Computed values

EAM (force field) gives CoPtNi₂Al₄ (I4/mmm) ((001)-plane biaxial strain: -1.5%, cell clamped out of plane) an energy difference ΔE with respect to the unstrained lattice of 3.436 meV atom⁻¹ and an average in-plane stress (tensile positive) of -3.009 GPa. GFN1-xTB (tight binding) gives a two-dimensional structure of WSSe (strained +0.5% along both in-plane axes) an energy difference ΔE with respect to the unstrained lattice of 0.612 meV atom⁻¹ and an average in-plane stress (tensile positive) of 0.639 N/m.